Crystal & System & Functional & Remark & Net spin on the atom (in its Voronoi cell) [electrons] \\
\hline
m-HfO2 & N–Nb complex (N(i)–Nb(Hf)), charge +1, spin 1/2, about C1 symmetry, nucleus: Nb with 7 O at 1.98 to 2.29 Å and 1 N at 2.09 Å, part of the defect, 2.09 Å from the atom with the most spin & r2SCAN on HSE06 geometries & this charge is never the stable one & -0.024 \\